Relaxed structures from a DFT study of these cases:
- B on C's site with added H near the interface of SiO2 on the polar faces of 4H-SiC
- B on C's site near the interface of SiO2 on the polar faces of 4H-SiC

They can include metastable forms and reference structures, such as a clean host or a free molecule. Learned potentials proposed many of the starting structures, and made any amorphous part.

A periodic cell (BC90H9O63Si120), relaxed in r2SCAN:
283
Lattice="11.0972 0 0 -0.4268 11.089 0 -0.8096 0.6209 25.9901" pbc="T T T"
C 4.062 4.637 0.497
C 4.928 1.637 0.644
C 3.172 7.624 0.619
C 7.962 1.039 0.726
C 1.886 2.381 0.749
C 0.974 5.3 0.72
C 6.16 6.863 0.692
C 8.276 9.027 0.692
C 2.319 10.558 0.748
C 10.852 0.109 0.757
C 10.015 3.051 0.778
C 7.034 3.889 0.766
C 9.185 6.065 0.805
C 0.184 8.287 0.791
C 5.304 9.816 0.773
Si 3.624 2.9 1.23
Si 2.755 5.853 1.165
Si 6.597 2.175 1.339
Si 5.74 5.129 1.286
Si 7.855 7.32 1.343
Si 4.879 8.085 1.325
Si 1.896 8.817 1.334
Si 7.033 10.32 1.263
Si 1.461 0.66 1.371
Si 0.607 3.578 1.376
Si 8.738 4.317 1.382
Si -0.224 6.584 1.426
Si 9.984 9.497 1.369
Si 4.033 11.042 1.355
Si 9.634 1.363 1.487
C 2.751 5.843 3.117
C 1.469 0.668 3.25
C 6.595 2.15 3.224
C 3.619 2.899 3.154
C 5.729 5.111 3.185
C 7.877 7.318 3.224
C 4.878 8.072 3.207
C 1.905 8.805 3.221
C 10.001 9.52 3.249
C 7.035 10.311 3.181
C 4.035 11.036 3.232
C 9.603 1.387 3.32
C 0.619 3.609 3.253
C 8.736 4.356 3.253
C -0.221 6.571 3.278
Si 3.185 1.179 3.849
Si 5.31 3.386 3.834
Si 2.341 4.126 3.814
Si 7.439 5.594 3.846
Si 4.449 6.341 3.815
Si 1.497 7.072 3.843
Si 6.592 8.57 3.828
Si 6.171 0.428 3.852
Si 0.211 1.895 3.912
Si 8.299 2.632 3.881
Si 10.446 4.844 3.883
Si 9.582 7.803 3.88
Si 3.607 9.306 3.857
Si 0.62 10.026 3.872
Si 8.727 10.75 3.889
C 6.17 0.417 5.744
C 5.313 3.381 5.733
C 2.342 4.127 5.725
C 7.442 5.596 5.736
C 4.453 6.343 5.718
C 1.493 7.074 5.738
C 6.59 8.565 5.726
C 3.184 1.174 5.75
C 0.201 1.898 5.785
C 8.298 2.632 5.76
C 10.443 4.85 5.761
C 9.585 7.808 5.762
C 3.607 9.304 5.75
C 0.622 10.03 5.765
C 8.725 10.755 5.769
Si 1.482 0.67 6.398
Si 9.58 1.396 6.379
Si 6.586 2.138 6.369
Si 3.612 2.894 6.38
Si 0.64 3.629 6.375
Si 8.728 4.362 6.365
Si 5.729 5.111 6.354
Si 2.762 5.845 6.376
Si -0.216 6.58 6.366
Si 7.864 7.328 6.356
Si 4.884 8.066 6.364
Si 1.908 8.799 6.384
Si 10.012 9.533 6.392
Si 7.016 10.278 6.387
Si 4.036 11.027 6.386
C 6.581 2.131 8.249
C 8.731 4.361 8.242
C 5.726 5.114 8.236
C -0.212 6.586 8.242
C 7.862 7.334 8.23
C 1.479 0.674 8.286
C 9.577 1.394 8.251
C 3.611 2.89 8.276
C 0.643 3.631 8.253
C 2.758 5.846 8.274
C 4.885 8.064 8.256
C 1.907 8.8 8.273
C 10.013 9.538 8.275
C 7.015 10.281 8.276
C 4.034 11.024 8.28
Si 10.039 3.11 8.845
Si 6.992 3.861 8.832
Si 9.163 6.118 8.822
Si 7.872 0.92 8.905
Si 4.881 1.658 8.934
Si 1.909 2.404 8.922
Si 4.032 4.612 8.914
Si 1.052 5.35 8.908
Si 6.163 6.834 8.885
Si 3.187 7.571 8.915
Si 0.2 8.305 8.901
Si 8.299 9.048 8.895
Si 5.308 9.784 8.916
Si 2.33 10.527 8.919
Si -0.662 11.269 8.905
C 10.048 3.099 10.707
C 6.986 3.854 10.683
C 9.162 6.123 10.671
C 7.874 0.924 10.815
C 1.905 2.414 10.829
C 4.035 4.617 10.82
C 1.048 5.346 10.818
C 6.165 6.832 10.783
C 3.189 7.573 10.821
C 0.194 8.299 10.793
C 8.303 9.045 10.79
C 5.311 9.779 10.809
C 2.321 10.529 10.803
C -0.669 11.279 10.799
C 4.879 1.665 10.851
Si 8.731 4.36 11.099
Si 1.474 0.681 11.424
Si 9.581 1.429 11.441
Si 6.6 2.169 11.437
Si 5.768 5.095 11.389
Si -0.259 6.566 11.398
Si 7.881 7.301 11.383
Si 1.898 8.807 11.434
Si 10.018 9.547 11.396
Si 7.018 10.273 11.416
Si 3.599 2.907 11.501
Si 0.601 3.624 11.456
Si 2.76 5.851 11.456
Si 4.896 8.063 11.467
Si 4.026 11.006 11.502
C 8.741 4.352 12.824
C 1.446 0.7 13.284
C 5.815 5.072 13.274
C -0.292 6.534 13.305
C 7.902 7.272 13.287
C 1.86 8.779 13.31
C 10.031 9.56 13.28
C 7.055 10.264 13.304
C 9.566 1.456 13.424
C 6.64 2.196 13.384
C 0.552 3.631 13.414
C 2.769 5.868 13.362
C 4.915 8.02 13.41
C 3.563 2.962 13.46
B 4.018 10.983 13.502
Si 7.631 5.439 13.8
Si 9.597 7.817 13.845
Si 6.216 0.438 13.893
Si 8.357 2.895 13.871
Si 10.192 4.8 13.854
Si 4.545 6.281 13.924
Si 1.409 7.072 13.907
Si 6.645 8.512 13.944
Si 0.638 10.059 13.898
Si 8.745 10.77 13.887
Si 3.133 1.201 14.005
Si 0.198 1.881 13.995
Si 5.336 3.408 13.954
Si 2.236 4.209 14.037
Si 3.544 9.179 14.079
C 8.717 4.41 15.151
H 1.249 7.118 15.358
O 9.536 7.967 15.486
O 5.512 3.591 15.597
O 4.76 6.127 15.563
O 6.957 8.552 15.596
O 0.674 10.237 15.55
O 8.609 10.533 15.567
O 6.563 0.379 15.661
O 2.868 1.179 15.652
O 0.333 1.653 15.669
O 1.976 4.476 15.662
O 3.286 8.835 15.694
H 7.091 11.113 15.72
Si 8.453 8.976 16.134
Si 1.482 0.585 16.243
H 8.695 4.447 16.238
Si 5.166 4.878 16.52
H 10.372 1.768 17.072
Si 2.378 5.089 17.11
O 2.405 6.701 17.177
Si 3.035 8.197 17.157
Si 6.237 0.777 17.29
O 3.863 4.519 17.416
O 7.411 1.842 17.48
O 4.837 1.481 17.651
O 6.261 5.252 17.651
O 8.703 8.966 17.705
O 4.504 8.151 17.836
O 1.187 11.504 17.845
O 9.999 1.521 17.934
O 6.004 10.41 17.956
O 2.058 9.088 18.103
O 1.473 4.516 18.326
Si 8.651 2.191 18.462
O 8.793 3.805 18.562
Si 5.522 9.027 18.703
O 8.947 6.516 18.76
Si 8.366 8.016 18.971
Si 1.447 10.325 18.951
Si 4.518 2.205 19.102
O 6.753 8.058 19.077
Si 5.87 5.013 19.244
O 2.962 2.562 19.306
O 5.465 3.456 19.399
Si 8.708 5.103 19.532
Si 1.855 3.679 19.669
H 4.819 5.906 19.722
O 0.032 10.033 19.665
O 8.222 1.469 19.838
O 7.21 5.205 20.137
O 4.8 9.486 20.057
O 5.003 1.094 20.161
O 0.493 3 20.231
O 2.477 10.68 20.179
O 8.995 8.662 20.296
O 9.789 4.903 20.708
Si 4.031 10.756 20.673
O 2.426 4.643 20.872
Si 10.08 9.72 20.851
Si -0.522 3.631 21.345
Si 8.69 1.192 21.351
O 9.283 11.021 21.391
O 1.057 6.707 21.74
O 9.514 2.516 21.796
O -0.233 9.023 22.08
O 7.345 0.955 22.236
Si 1.667 5.264 22.174
O 4.487 10.746 22.224
O 0.43 4.239 22.526
Si 0.2 7.634 22.757
Si 5.615 11.547 23.087
O 9.971 6.792 23.196
O 2.556 5.547 23.493
O 5.236 1.595 23.865
O 1.148 7.912 24.043
O 8.842 4.458 24.092
O 4.077 3.703 24.211
O 9.785 2.035 24.324
O 5.093 5.984 24.309
O 3.942 8.177 24.26
O 6.685 8.242 24.271
O 2.39 10.11 24.324
O 8.7 10.386 24.324
O 6.145 10.636 24.294
O 0 11.225 24.327
O 2.623 1.574 24.356
Si 9.596 5.876 24.468
Si 3.683 5.185 24.605
Si 4.063 2.213 24.758
Si 5.328 7.51 24.816
Si 2.448 8.556 24.762
Si 7.314 9.67 24.831
Si 1.5 11.312 24.898
Si 9.637 11.624 24.888
Si 8.808 3.122 25.044
O 7.459 2.134 25.317
O -0.086 5.665 25.278
O 8.552 6.762 25.345
H 0.995 3.014 25.644
H 6.258 4.498 25.662
H -0.646 8.861 25.686
H 4.46 10.448 25.671

A periodic cell (BC90H9O63Si120), relaxed in r2SCAN:
283
Lattice="11.0972 0 0 -0.4268 11.089 0 -0.8096 0.6209 25.9901" pbc="T T T"
C 4.062 4.634 0.495
C 4.929 1.633 0.638
C 3.172 7.623 0.618
C 7.96 1.038 0.724
C 1.885 2.38 0.748
C 0.973 5.299 0.718
C 6.159 6.861 0.69
C 8.277 9.024 0.695
C 2.317 10.557 0.747
C 10.851 0.107 0.755
C 10.013 3.049 0.774
C 7.033 3.887 0.766
C 9.184 6.064 0.804
C 0.184 8.286 0.791
C 5.303 9.814 0.773
Si 3.624 2.897 1.226
Si 2.755 5.851 1.161
Si 6.596 2.173 1.337
Si 5.74 5.128 1.285
Si 7.855 7.318 1.344
Si 4.879 8.084 1.324
Si 1.896 8.816 1.333
Si 7.033 10.319 1.26
Si 1.46 0.659 1.369
Si 0.606 3.576 1.373
Si 8.737 4.315 1.38
Si -0.225 6.582 1.425
Si 9.984 9.495 1.369
Si 4.033 11.04 1.352
Si 9.633 1.362 1.484
C 2.751 5.842 3.114
C 1.469 0.667 3.248
C 6.595 2.149 3.223
C 3.62 2.897 3.152
C 0.619 3.607 3.25
C 5.729 5.11 3.184
C 7.877 7.317 3.224
C 4.879 8.07 3.206
C 1.906 8.803 3.22
C 10.001 9.518 3.249
C 7.035 10.31 3.18
C 4.035 11.034 3.23
C 9.602 1.386 3.317
C 8.736 4.354 3.252
C -0.221 6.57 3.277
Si 3.185 1.177 3.847
Si 5.31 3.385 3.832
Si 2.341 4.124 3.811
Si 7.439 5.592 3.846
Si 4.449 6.339 3.814
Si 1.497 7.07 3.841
Si 6.593 8.569 3.827
Si 6.172 0.427 3.851
Si 0.21 1.894 3.909
Si 8.299 2.631 3.88
Si 10.445 4.842 3.881
Si 9.583 7.802 3.88
Si 3.607 9.305 3.855
Si 0.62 10.025 3.87
Si 8.727 10.749 3.888
C 6.171 0.416 5.743
C 3.185 1.172 5.748
C 5.314 3.38 5.732
C 2.343 4.125 5.722
C 7.443 5.595 5.737
C 4.455 6.341 5.717
C 1.494 7.072 5.736
C 6.591 8.565 5.726
C 3.609 9.303 5.749
C 0.201 1.897 5.782
C 8.299 2.631 5.759
C 10.443 4.849 5.76
C 9.586 7.807 5.761
C 0.623 10.029 5.764
C 8.726 10.755 5.768
Si 1.482 0.67 6.393
Si 9.58 1.395 6.379
Si 6.587 2.138 6.369
Si 3.613 2.893 6.377
Si 0.64 3.628 6.373
Si 8.728 4.36 6.366
Si 5.731 5.111 6.354
Si 2.763 5.843 6.373
Si -0.215 6.578 6.364
Si 7.865 7.327 6.357
Si 4.886 8.065 6.362
Si 1.909 8.797 6.38
Si 10.012 9.532 6.391
Si 7.017 10.278 6.387
Si 4.038 11.026 6.383
C 6.584 2.13 8.249
C 8.732 4.36 8.243
C 5.729 5.114 8.237
C -0.211 6.583 8.24
C 7.864 7.335 8.233
C 1.479 0.675 8.28
C 9.578 1.394 8.251
C 3.613 2.89 8.273
C 0.644 3.63 8.252
C 2.76 5.844 8.272
C 4.889 8.063 8.255
C 1.908 8.797 8.268
C 10.014 9.538 8.275
C 7.018 10.281 8.276
C 4.037 11.022 8.278
Si 10.04 3.109 8.847
Si 6.994 3.86 8.835
Si 9.163 6.117 8.824
Si 7.873 0.919 8.91
Si 4.885 1.658 8.93
Si 1.912 2.404 8.918
Si 4.036 4.611 8.912
Si 1.054 5.348 8.905
Si 6.166 6.833 8.886
Si 3.192 7.568 8.908
Si 0.199 8.303 8.895
Si 8.3 9.049 8.901
Si 5.314 9.783 8.915
Si 2.329 10.526 8.906
Si -0.662 11.27 8.903
C 10.05 3.098 10.709
C 6.987 3.853 10.686
C 9.163 6.124 10.673
C 7.876 0.924 10.82
C 4.883 1.665 10.845
C 1.909 2.415 10.826
C 4.04 4.617 10.818
C 1.051 5.345 10.818
C 6.17 6.832 10.789
C 3.196 7.57 10.818
C 0.194 8.296 10.787
C 8.303 9.048 10.797
C 5.319 9.779 10.81
C 2.316 10.526 10.784
C -0.668 11.28 10.797
Si 8.732 4.359 11.104
Si 1.475 0.683 11.409
Si 9.581 1.428 11.448
Si 5.773 5.094 11.393
Si -0.258 6.563 11.396
Si 7.886 7.305 11.393
Si 1.898 8.803 11.405
Si 10.019 9.548 11.396
Si 7.022 10.281 11.445
Si 6.603 2.165 11.451
Si 3.605 2.907 11.496
Si 0.603 3.622 11.456
Si 2.765 5.846 11.45
Si 4.905 8.064 11.461
Si 4.022 11.005 11.475
C 8.744 4.352 12.829
C 1.452 0.705 13.275
C 5.82 5.078 13.28
C -0.288 6.532 13.304
C 7.907 7.277 13.295
C 1.868 8.772 13.29
C 10.039 9.563 13.277
C 7.059 10.274 13.333
C 9.568 1.459 13.425
C 6.643 2.196 13.384
C 0.558 3.627 13.419
C 2.776 5.864 13.358
C 4.926 8.02 13.441
B 4.024 11.003 13.446
C 3.572 2.966 13.454
Si 7.64 5.444 13.807
Si 0.64 10.066 13.846
Si 8.353 2.893 13.879
Si 10.193 4.797 13.859
Si 4.549 6.272 13.934
Si 1.412 7.057 13.891
Si 9.604 7.818 13.858
Si 3.571 9.214 13.941
Si 8.744 10.779 13.933
Si 6.216 0.445 13.988
Si 3.147 1.208 13.988
Si 0.194 1.874 13.986
Si 5.351 3.405 13.958
Si 2.243 4.203 14.035
Si 6.674 8.537 13.975
C 8.722 4.412 15.155
H 1.272 7.116 15.347
O 9.555 7.953 15.494
O 0.844 10.202 15.535
O 6.221 0.459 15.623
O 2.896 1.208 15.646
O 5.515 3.606 15.597
O 4.737 6.133 15.578
O 6.999 8.575 15.616
O 8.778 10.521 15.573
O 0.338 1.596 15.662
O 1.981 4.474 15.663
H 2.124 9.413 15.733
O 3.034 8.933 15.773
Si 8.5 9.016 16.142
Si 1.526 0.609 16.248
H 8.701 4.45 16.242
Si 5.169 4.878 16.53
H 10.338 1.692 17.077
Si 2.382 5.044 17.125
Si 6.256 0.78 17.175
O 2.416 6.669 17.221
Si 3.024 8.149 17.293
O 7.447 1.843 17.393
O 3.871 4.502 17.427
O 4.888 1.464 17.744
O 6.256 5.262 17.662
O 4.552 8.203 17.744
O 8.761 8.97 17.714
O 1.231 11.463 17.837
O 6.085 10.435 17.921
O 10.021 1.529 17.978
O 2.042 9.038 18.207
O 1.475 4.476 18.334
Si 8.63 2.18 18.431
O 8.773 3.8 18.548
Si 5.579 9.082 18.645
O 8.963 6.51 18.741
Si 8.386 8.012 18.957
O 6.769 8.07 19.044
Si 1.45 10.334 19.006
Si 4.561 2.2 19.157
O 2.992 2.555 19.33
Si 5.884 5.027 19.263
O 5.479 3.476 19.447
Si 8.719 5.098 19.515
Si 1.871 3.653 19.688
H 4.835 5.93 19.73
O 0.024 10.067 19.689
O 8.183 1.481 19.82
O 4.786 9.509 19.973
O 7.231 5.231 20.141
O 2.486 10.688 20.216
O 4.998 1.127 20.278
O 0.515 2.968 20.252
O 9.005 8.639 20.298
O 9.814 4.891 20.679
Si 4.053 10.75 20.686
O 2.422 4.647 20.876
Si 10.061 9.721 20.861
Si 8.665 1.197 21.327
Si -0.52 3.617 21.337
O 9.248 11.017 21.379
O 1.055 6.71 21.747
O 9.502 2.513 21.78
O -0.241 9.029 22.087
O 7.337 0.954 22.236
Si 1.658 5.261 22.178
O 4.535 10.649 22.227
O 0.419 4.237 22.525
Si 0.194 7.639 22.76
Si 5.617 11.522 23.084
O 9.966 6.794 23.196
O 2.549 5.534 23.498
O 5.2 1.562 23.833
O 1.144 7.917 24.046
O 8.837 4.458 24.089
O 4.098 3.7 24.212
O 9.772 2.03 24.319
O 5.09 5.987 24.305
O 3.939 8.178 24.26
O 6.68 8.246 24.268
O 2.391 10.116 24.323
O 8.707 10.375 24.326
O 6.159 10.652 24.317
O -0.002 11.227 24.324
O 2.608 1.586 24.36
Si 9.591 5.875 24.466
Si 3.686 5.18 24.603
Si 4.061 2.207 24.75
Si 5.325 7.512 24.814
Si 2.446 8.561 24.761
Si 7.318 9.667 24.835
Si 1.497 11.315 24.897
Si 9.634 11.621 24.884
Si 8.799 3.121 25.039
O 7.444 2.141 25.313
O -0.09 5.665 25.276
O 8.548 6.762 25.344
H 0.994 3.012 25.643
H 6.257 4.497 25.662
H -0.646 8.861 25.686
H 4.459 10.445 25.671

A periodic cell (BC90H9O63Si120), relaxed in r2SCAN:
283
Lattice="11.0972 0 0 -0.4268 11.089 0 -0.8096 0.6209 25.9901" pbc="T T T"
C 4.059 4.634 0.499
C 4.927 1.634 0.642
C 3.169 7.622 0.62
C 7.959 1.038 0.727
C 0.971 5.298 0.72
C 6.157 6.861 0.692
C 8.275 9.023 0.696
C 2.315 10.557 0.749
C 10.849 0.107 0.757
C 1.883 2.38 0.75
C 10.012 3.049 0.777
C 7.031 3.887 0.768
C 9.181 6.063 0.806
C 0.181 8.286 0.793
C 5.3 9.814 0.776
Si 3.622 2.897 1.229
Si 2.752 5.851 1.164
Si 6.594 2.173 1.339
Si 5.737 5.128 1.287
Si 7.852 7.318 1.346
Si 4.876 8.083 1.326
Si 1.893 8.815 1.335
Si 7.031 10.318 1.263
Si 1.457 0.659 1.371
Si 0.604 3.576 1.375
Si 8.735 4.314 1.382
Si -0.227 6.582 1.427
Si 9.982 9.495 1.371
Si 4.031 11.04 1.355
Si 9.631 1.362 1.487
C 2.749 5.841 3.117
C 6.592 2.149 3.225
C 3.617 2.897 3.155
C 5.727 5.109 3.186
C 7.874 7.316 3.226
C 4.876 8.069 3.208
C 1.903 8.803 3.222
C 7.032 10.309 3.182
C 4.032 11.034 3.232
C 1.467 0.666 3.25
C 9.6 1.386 3.32
C 0.617 3.607 3.253
C 8.733 4.354 3.254
C -0.224 6.569 3.279
C 9.999 9.518 3.251
Si 3.183 1.177 3.849
Si 5.307 3.385 3.835
Si 2.338 4.124 3.814
Si 7.436 5.592 3.848
Si 4.447 6.338 3.816
Si 1.495 7.07 3.843
Si 6.59 8.569 3.829
Si 6.169 0.427 3.853
Si 0.208 1.894 3.912
Si 8.296 2.63 3.882
Si 10.443 4.842 3.884
Si 9.58 7.802 3.882
Si 3.605 9.305 3.857
Si 0.617 10.024 3.872
Si 8.725 10.749 3.89
C 6.168 0.416 5.744
C 5.311 3.38 5.735
C 2.34 4.125 5.725
C 7.44 5.594 5.738
C 4.451 6.341 5.719
C 1.491 7.072 5.738
C 6.588 8.564 5.727
C 3.182 1.172 5.751
C 0.198 1.897 5.785
C 8.295 2.63 5.761
C 10.441 4.848 5.762
C 9.583 7.806 5.763
C 3.606 9.302 5.751
C 0.62 10.029 5.766
C 8.723 10.754 5.769
Si 1.479 0.669 6.396
Si 9.577 1.395 6.38
Si 6.584 2.137 6.371
Si 3.61 2.893 6.38
Si 0.638 3.628 6.376
Si 8.725 4.36 6.367
Si 5.727 5.11 6.356
Si 2.761 5.843 6.376
Si -0.218 6.577 6.366
Si 7.862 7.326 6.358
Si 4.882 8.065 6.365
Si 1.906 8.796 6.382
Si 10.009 9.531 6.393
Si 7.014 10.277 6.388
Si 4.035 11.025 6.386
C 8.729 4.359 8.244
C 5.725 5.113 8.239
C -0.214 6.582 8.242
C 7.86 7.333 8.233
C 1.476 0.674 8.283
C 9.575 1.393 8.253
C 6.58 2.129 8.25
C 3.609 2.889 8.277
C 0.642 3.629 8.255
C 2.757 5.844 8.275
C 4.885 8.063 8.257
C 1.905 8.797 8.271
C 10.01 9.537 8.277
C 7.014 10.281 8.276
C 4.032 11.022 8.28
Si 10.036 3.109 8.848
Si 6.99 3.859 8.836
Si 9.16 6.116 8.824
Si 7.869 0.918 8.911
Si 4.881 1.656 8.934
Si 1.908 2.401 8.922
Si 4.032 4.611 8.916
Si 1.052 5.348 8.908
Si 6.162 6.832 8.888
Si 3.188 7.569 8.913
Si 0.197 8.302 8.896
Si 8.294 9.048 8.899
Si 5.309 9.783 8.918
Si 2.326 10.525 8.91
Si -0.665 11.27 8.904
C 10.047 3.099 10.71
C 6.983 3.852 10.686
C 9.16 6.122 10.674
C 7.872 0.923 10.82
C 4.878 1.663 10.847
C 1.904 2.412 10.835
C 4.035 4.616 10.823
C 1.05 5.345 10.82
C 6.165 6.831 10.787
C 3.193 7.571 10.823
C 0.192 8.295 10.788
C 8.296 9.046 10.795
C 5.314 9.778 10.809
C 2.312 10.525 10.79
C -0.671 11.279 10.8
Si 8.727 4.359 11.104
Si 1.473 0.678 11.413
Si 9.576 1.429 11.446
Si 5.77 5.094 11.395
Si -0.261 6.562 11.396
Si 7.88 7.302 11.391
Si 1.898 8.802 11.413
Si 10.011 9.544 11.383
Si 7.015 10.28 11.444
Si 6.598 2.164 11.452
Si 3.603 2.905 11.5
Si 0.599 3.624 11.455
Si 2.762 5.849 11.458
Si 4.903 8.066 11.473
Si 4.02 11.001 11.488
C 8.739 4.351 12.829
C 1.446 0.696 13.301
C 5.815 5.075 13.28
C -0.291 6.53 13.304
C 7.903 7.275 13.295
C 1.863 8.772 13.302
C 10.025 9.562 13.266
C 7.053 10.274 13.332
C 9.565 1.461 13.427
C 6.638 2.194 13.382
C 0.557 3.632 13.416
C 2.773 5.869 13.37
C 4.925 8.023 13.421
C 3.566 2.962 13.459
B 4.016 10.978 13.452
Si 7.633 5.441 13.805
Si 9.597 7.813 13.848
Si 0.629 10.046 13.783
Si 8.344 2.893 13.878
Si 10.187 4.797 13.858
Si 4.555 6.286 13.936
Si 1.407 7.063 13.899
Si 8.731 10.782 13.927
Si 6.201 0.441 13.986
Si 3.163 1.195 13.984
Si 0.188 1.888 13.979
Si 5.347 3.404 13.959
Si 2.243 4.207 14.04
Si 6.66 8.534 13.966
Si 3.561 9.192 14.058
C 8.717 4.412 15.155
H 1.24 7.142 15.355
O 9.572 7.978 15.486
O 6.221 0.467 15.62
O 5.509 3.6 15.598
O 4.765 6.138 15.577
O 6.998 8.567 15.61
O 0.701 10.255 15.584
O 8.771 10.526 15.568
O 2.906 1.192 15.652
O 0.343 1.65 15.667
O 1.981 4.47 15.669
O 3.252 8.833 15.677
Si 8.489 9.02 16.134
H 8.696 4.449 16.242
H 0.858 9.479 16.154
Si 1.53 0.723 16.298
Si 5.176 4.879 16.528
H 10.284 1.686 17.066
Si 2.391 5.079 17.119
Si 3.052 8.19 17.147
Si 6.243 0.768 17.176
O 2.427 6.696 17.182
O 7.419 1.847 17.407
O 3.874 4.516 17.423
O 6.268 5.254 17.659
O 8.785 8.965 17.701
O 4.871 1.44 17.757
O 1.625 0.437 17.866
O 4.474 8.226 17.883
O 6.083 10.418 17.904
O 9.989 1.503 17.968
O 1.943 9.096 17.962
O 1.484 4.51 18.333
Si 8.608 2.172 18.438
O 8.779 3.788 18.552
O 8.981 6.496 18.73
Si 5.592 9.078 18.669
Si 8.401 7.998 18.937
O 6.786 8.042 18.998
Si 1.464 10.309 18.951
Si 4.554 2.202 19.159
O 2.985 2.566 19.317
Si 5.887 5.025 19.257
O 5.481 3.473 19.437
Si 8.723 5.091 19.513
Si 1.872 3.673 19.68
H 4.839 5.927 19.726
O 0.059 10.036 19.677
O 8.167 1.474 19.827
O 7.234 5.229 20.135
O 4.951 9.544 20.063
O 2.56 10.581 20.12
O 0.515 2.981 20.236
O 4.97 1.145 20.301
O 9.019 8.63 20.278
O 9.808 4.886 20.686
Si 4.093 10.743 20.693
Si 10.076 9.71 20.843
O 2.427 4.649 20.88
Si 8.668 1.183 21.327
Si -0.518 3.612 21.334
O 9.262 11.009 21.351
O 1.05 6.705 21.747
O 9.512 2.497 21.774
O -0.238 9.025 22.08
O 7.343 0.933 22.24
Si 1.657 5.259 22.18
O 4.498 10.68 22.258
O 0.422 4.228 22.523
Si 0.192 7.635 22.76
Si 5.614 11.528 23.095
O 9.962 6.794 23.197
O 2.544 5.539 23.502
O 5.222 1.583 23.85
O 1.141 7.915 24.046
O 8.836 4.457 24.091
O 4.083 3.701 24.213
O 9.774 2.031 24.32
O 5.087 5.985 24.309
O 3.936 8.176 24.262
O 6.678 8.246 24.27
O 2.385 10.111 24.326
O 8.702 10.378 24.326
O 6.151 10.649 24.324
O -0.003 11.228 24.326
O 2.616 1.577 24.358
Si 9.589 5.875 24.468
Si 3.68 5.182 24.607
Si 4.062 2.21 24.754
Si 5.323 7.511 24.816
Si 2.442 8.557 24.764
Si 7.315 9.667 24.837
Si 1.496 11.313 24.899
Si 9.633 11.622 24.886
Si 8.801 3.121 25.042
O 7.449 2.137 25.317
O -0.093 5.666 25.278
O 8.544 6.761 25.346
H 0.993 3.012 25.645
H 6.255 4.496 25.663
H -0.649 8.86 25.688
H 4.456 10.444 25.674
